{"compound": "MgCdSeS", "space_group": "Pmm2", "system": "-0.75% biaxial strain in the (001) plane", "method": "r2SCAN", "strain energy per atom [meV/atom]": 1.029, "mean in-plane stress (negative in compression) [GPa]": -1.090}
{"compound": "SnInI2Br", "space_group": "Cm, no. 8", "method": "PBEsol", "remark": "doubtful", "mean electronic dielectric constant ε_∞": 7.861, "orientationally averaged refractive index in the long-wavelength limit": 2.804}
{"compound": "LiTiRhGe", "space_group": "F-43m", "method": "WC", "computed bandgap [eV]": 1.08}
{"compound": "AlSeH", "space_group": "P1, no. 1", "method": "HSE06+D3(BJ)", "volume [Å³ per atom]": 20.5}
{"compound": "CdBeSeTe", "space_group": "Pmm2, no. 25", "system": "(100) in-plane biaxial strain of +1.5%", "method": "HSE06", "lowest ω_opt(Γ) (< 0 if imaginary) [cm-1]": 69.17}
{"compound": "zinc gallium telluride (ZnGa2Te4)", "space_group": "P-42m, no. 111", "method": "PBEsol", "lowest ω_opt(Γ) (< 0 if imaginary) [cm-1]": 52.19}
{"compound": "GaKSiS4", "space_group": "I-4, no. 82", "method": "DD-RSH-CAM", "computed minimum direct band gap [eV]": 5.401}
{"compound": "NaLiLaYTe4", "space_group": "P2/m", "method": "PET-MAD-S 1.6 (machine-learned potential)", "formation energy [eV per atom]": -1.61}
{"compound": "ordered Zn0.75Hg0.25S0.25Se0.25Te0.5", "space_group": "Cm, no. 8", "method": "Stillinger-Weber (force field)", "VRH shear modulus G [GPa]": 26.06, "E_Hill [GPa]": 69.28, "highest Γ-point phonon frequency of the simulation cell [cm-1]": 409.5, "ΔE_mix vs. I-42m Hg4SSeTe2 and I-42m Zn4SSeTe2 [meV/atom]": 6.057, "Hill-averaged Poisson ratio": 0.329, "longitudinal acoustic velocity (polycrystalline average) [km/s]": 4.102}
{"compound": "AlAg3B8", "space_group": "P6/mmm, no. 191", "method": "r2SCAN", "volume [Å³ per atom]": 10.0}
{"compound": "MgHgSn2As3P", "space_group": "P1", "method": "LDA", "remark": "doubtful: it includes the strain energy of another functional's geometry", "formation energy [eV per atom]": -0.14}
{"compound": "Li2PtCa", "space_group": "P4/mmm, no. 123", "method": "optPBE-vdW", "electronic density of states near the Fermi level (within about 0.2 eV) [states/eV per atom]": 0.323, "VRH shear modulus G [GPa]": 20.23, "E_Hill [GPa]": 51.60, "elastic modulus C11 [GPa]": 75.02, "elastic modulus C12 [GPa]": 49.67, "elastic modulus C13 [GPa]": 16.86}
{"compound": "SnCa2Se3", "space_group": "P-3m1, no. 164", "method": "PBEsol", "harmonic mean of the directional hole effective masses [mₑ]": 0.332, "VRH shear modulus G [GPa]": 31.53, "E_Hill [GPa]": 78.88, "elastic modulus C11 [GPa]": 89.91, "elastic modulus C12 [GPa]": 27.12}
{"compound": "monoclinic indium germanate", "system": "strained +1.2% in shear between [100] and [010]", "method": "r2SCAN", "strain energy per atom [meV/atom]": 0.295, "shear stress [GPa]": 0.607}
{"compound": "InCu2Pd", "space_group": "P4/mmm, no. 123", "method": "LDA", "electronic density of states near the Fermi level (within about 0.2 eV) [states/eV per atom]": 0.380, "average v_F [10⁵ m/s]": 7.217}
{"compound": "MnAgCuSiTe4", "space_group": "I-4, no. 82", "method": "PET-OMat-S (machine-learned potential)", "remark": "without LO-TO splitting", "ω_max(Γ) [cm-1]": 321}
{"compound": "GaPt2Mn", "space_group": "P4/mmm, no. 123", "method": "PBEsol", "remark": "not the ground state", "longitudinal acoustic velocity (polycrystalline average) [km/s]": 4.652, "polycrystalline transverse sound velocity [km/s]": 2.411, "θ_D from elastic constants [K]": 330.5}
{"compound": "ordered In0.6Al0.4As0.2Sb0.8", "space_group": "R3m, no. 160", "system": "at p = 4.5 GPa", "method": "LDA", "volume [Å³ per atom]": 28.3}
{"compound": "GaIn2BSb4", "space_group": "Pmm2, no. 25", "method": "WC", "electronic density of states near the Fermi level (within about 0.2 eV) [states/eV per atom]": 0.053}
{"compound": "InTi2C", "space_group": "P6_3/mmc, no. 194", "method": "LDA", "volume [Å³ per atom]": 14.3}
{"compound": "cubic spinel zinc gallate", "method": "vdW-DF-C09", "volume [Å³ per atom]": 10.5}
{"compound": "strontium hexafluorosilicate (SrSiF6)", "space_group": "Fm-3m, no. 225", "method": "LDA", "lowest ω_opt(Γ) (< 0 if imaginary) [cm-1]": -27.78, "mean electronic dielectric constant ε_∞": 1.838, "orientationally averaged refractive index in the long-wavelength limit": 1.356, "Δn (n_e − n_o)": 0.000}
{"compound": "InSc2LaN4", "space_group": "P4/mmm, no. 123", "method": "PET-MAD-S 1.6 (machine-learned potential)", "volume [Å³ per atom]": 13.7}
{"compound": "AlSc6N7", "space_group": "Immm, no. 71", "system": "(001) in-plane biaxial strain of +0.8%", "method": "PBEsol", "remark": "without LO-TO splitting", "ω_max(Γ) [cm-1]": 681}
{"compound": "AlAuS2", "space_group": "R-3m, no. 166", "method": "r2SCAN", "lowest ω_opt(Γ) (< 0 if imaginary) [cm-1]": 91.91, "mean electronic dielectric constant ε_∞": 7.030, "orientationally averaged refractive index in the long-wavelength limit": 2.651, "Δn (n_e − n_o)": 0.365}
{"compound": "ordered Mg0.2Cd0.8S0.4Se0.6", "space_group": "R3m, no. 160", "system": "[0001] axis strained uniaxially by -3%", "method": "HSE06", "volume [Å³ per atom]": 26.7}
{"compound": "TiTaW4", "space_group": "Cmmm", "method": "r2SCAN", "λ_e-ph": 0.373, "electronic MFP λ_e (T = 300 K) [nm]": 10.68}
{"compound": "Pb3SSe2", "space_group": "C2/c, no. 15", "method": "HSE06", "remark": "doubtful", "harmonic mean of the directional hole effective masses [mₑ]": 0.137}
{"compound": "ordered Mg1.5Zn0.5Ag", "space_group": "Cmmm, no. 65", "method": "PBEsol", "remark": "without LO-TO splitting", "ω_max(Γ) [cm-1]": 250}
{"compound": "indium arsenate (InAsO4)", "space_group": "I4_1/amd, no. 141", "method": "MS0", "electron effective mass m* [mₑ]": 0.23}
{"compound": "In4Cu3Ti", "space_group": "P4/mmm, no. 123", "method": "r2SCAN", "electronic density of states near the Fermi level (within about 0.2 eV) [states/eV per atom]": 0.497}
{"compound": "InRu2Ta", "space_group": "Fm-3m, no. 225", "system": "fixed TaRu2Al cell", "method": "revTPSS", "electronic density of states near the Fermi level (within about 0.2 eV) [states/eV per atom]": 0.088}